Calculated properties

DFT (PBEsol) run on zinc blende GaN doped with 25% Sc on the cation sites, unstressed, disorder represented by a single Ga36Sc12N48 quasirandom cell (remark: not checked against measurements) finished: energy relative to the wurtzite phase = 33.2 meV per formula unit
DD-PBE0 run on substitutional nitrogen impurity (N_O) in an amorphous oxide of In and Ga in the atomic ratio 1:5, for E_F at the conduction band minimum and ½N2 and ½O2 reservoirs, at the oxygen site formerly bound to gallium at 1.84, 1.90 and 1.98 Å (remark: a learned potential made the glass; not checked against measurements, and a related check on crystals missed; a single hole may be bound too weakly; one site in one model) finished: energy required to form the defect in charge state 0 = 4.59 eV
HSE06 ΔSCF on r2SCAN+rVV10 geometries run on dehydrated amorphous SiO2 surface exposing strained silicon atoms and bearing 1.4 free OH groups per square nanometer, O atom (bonded to C and Hf; one of 2 alike) of intact adsorbed Hf(OMe)4, areal coverage of 0.69 per square nanometer (remark: its lab check passed, but had no case like this; one small patch, and a learned potential made the glass; the surface is metastable, as it has a lower form; at best metastable, as a reacted form is lower) finished: O 1s BE (vs. E_vac of the adsorbate-free surface, one-point calibration to experiment) = 537.94 eV, O 1s relative binding energy (substrate line set to zero) = -0.22 eV
HSE06 on r2SCAN geometries run on a-InZnO (In:Zn = 1:2), Zn atom (neighbours O at 1.90, 1.92 and 1.96 Å; nearest metal In at 2.86 Å; 3.41 Å from the defect) at an O vacancy holding one H (charge 0; as H on metal; the missing O was bonded to 4 Zn; nearest metals Zn at 1.7 Å, Zn at 1.8 Å, Zn at 2.3 Å, Zn at 3.2 Å and Zn at 3.4 Å) (remark: a learned potential made the glass; this form is never the stable one in HSE06) finished: atomic s spin population ρ_s in the PAW sphere = -0.004 electrons, p contribution to the atom's net spin in its projector augmented-wave (PAW) sphere = 0.000 electrons, l = 2 spin population in the atom's PAW augmentation sphere = 0.015 electrons
a mean-field microkinetic model on RPBE//rev-vdW-DF2 (worse than guessing on published processes) run on Ru3(CO)12/Al(CH3CH(CH2)CH3)3 thermal ALD process for RuAl on the Al-terminated RuAl(100) surface, doses: 10 Pa for 2 s then 100 Pa for 10 s, with 5 s purges (remark: this model missed its lab check; growth from the precursor alone may be false; the model has no sink for the precursor's carbon, so any that stays limits growth; no growth of RuAl, with solid C favoured; that may be false, as this functional puts deposition too far uphill) finished: net Al atom uptake per ALD cycle at 100 °C = 0.00 atoms/nm², net Ru atom uptake per ALD cycle at 100 °C = 0.00 atoms/nm², net Al atom uptake per ALD cycle at 200 °C = 0.00 atoms/nm², net Ru atom uptake per ALD cycle at 200 °C = 0.00 atoms/nm², net Al atom uptake per ALD cycle at 300 °C = 0.00 atoms/nm², net Ru atom uptake per ALD cycle at 300 °C = 0.00 atoms/nm²
r2SCAN with HSE06 band edges run on rutile tin(IV) oxide (space group P42/mnm), Fe_i defect (remark: a lower state may be missing; less sure for a partly filled d or f shell; an unsure finite-size correction; the host's gap may be too narrow) finished: transition level (4+/3+) above E_v = 0.40 eV, transition level (4+/3+) below E_c = 2.45 eV, triple donor level (3+/2+) above E_v = 1.62 eV, triple donor level (3+/2+) below E_c = 1.23 eV
rev-vdW-DF2 run on Mo(110) with adsorbed NH2 finished: Bader charge on the adsorbate (net) = -0.51 e, work function change upon adsorption at one adsorbate per 1.12 nm² = -0.32 eV, maximum harmonic vibrational wavenumber of the adsorbate = 3397 cm^-1
DFT (r2SCAN) run on amorphous oxide with a metal composition of In:Ga:Zn = 3:1:1, O atom (bonded to 4 Zn; 3.09 Å from the defect) at an O vacancy holding two H (charge +2; as one H on metal and a hydroxyl; the missing O was bonded to 1 In and 3 Zn; nearest metals In at 2.0 Å, Zn at 2.1 Å, Zn at 2.3 Å, Zn at 2.8 Å and Zn at 3.1 Å) (remark: not checked against measurements; a learned potential made the glass; without the cell's charged background, about 0.2 eV higher per unit of positive charge; with the core hole its sign may differ) finished: initial-state contribution to the O 1s binding energy shift from the average over O atoms in the defect-free film = 0.81 eV, defect-induced initial-state shift in the O 1s binding energy of the same atom = 0.44 eV
r2SCAN+rVV10 on rev-vdW-DF2 geometries run on adsorbate-free Ta(110) surface, ordered monolayer of the thiol C2H6S (R-SH → RS* + ½ H2, R = ethyl) (remark: not checked against measurements; a small difference, which magnifies errors) finished: incremental reaction energy per added molecule (3.72 → 4.35 nm⁻², negative if exothermic) = -2.5 eV, incremental reaction energy per added molecule (4.35 → 5.21 nm⁻², negative if exothermic) = -2.3 eV
RPBE//rev-vdW-DF2 run on reaction SiFCH3* → CH3* + SiF* on Si-terminated MnP-type RhSi(011) (axes b < a < c) (remark: not checked against measurements) finished: reaction energy at infinite separation of the adsorbed species = -0.07 eV
RPBE on rescaled r2SCAN geometries run on TiAlN2 (space group I41/amd), F trapped at a vacancy of N, F next to 3 Al and 3 Ti, including the vacancy's formation, F taken from F2 gas, removed N referred to the pure element (remark: not checked against measurements) finished: heat of solution without zero-point correction = -0.14 eV, heat of solution with the ZPE correction calculated in r2SCAN = -0.11 eV
r2SCAN+rVV10 run on CO2 on 2×1-reconstructed Si0.5Ge0.5(100) with both atoms of each dimer capped by one H, 0.82 intact molecules per nm² (remark: not checked against measurements; one random arrangement of the alloy) finished: E_slab+ads − E_slab − E_ads,free = -0.19 eV
DFT (PBEsol) run on wurtzite AlN co-doped with Ca (16.7% of cation sites) and Sn (16.7% of cation sites), unstressed, disorder represented by a single Al32Ca8Sn8N48 quasirandom cell (remark: not checked against measurements) finished: unit-cell edge length a = 3.281 Å, lattice constant c = 5.228 Å
r2SCAN with HSE06 band edges run on magnesium aluminium oxide spinel (space group Fd-3m), Fe_Mg defect, μ_i = μ_i(pure element) for every species (remark: not checked against measurements) finished: defect formation energy at mid-gap = 3.43 eV, ground-state defect charge for E_F − E_V = E_g/2 = 1 e
r2SCAN+rVV10 run on hydroxylated bixbyite In2O3(111), with 3.4 bridging OH per nm², after replacing 2.3 OH per nm² by Br, 1.78 nm² cell finished: modification-induced vacuum level shift, measured against the potential deep inside the slab = 1.27 eV
harmonic transition-state theory on rev-vdW-DF2 run on the reaction Al(acac)Cl* → AlCl* + acac* on Al/Sc-terminated Al3Sc(111), acac: acetylacetonate (remark: this method missed its lab check on barriers; DFT didn't follow the whole path) finished: log₁₀ of the forward rate constant k_f (s⁻¹) at 200 °C = 5.7, log₁₀ of the forward rate constant k_f (s⁻¹) at 300 °C = 6.9, log₁₀ of the forward rate constant k_f (s⁻¹) at 400 °C = 7.7, log10(k_rev/s⁻¹) at 300 °C, per site at unit coverages = 7.2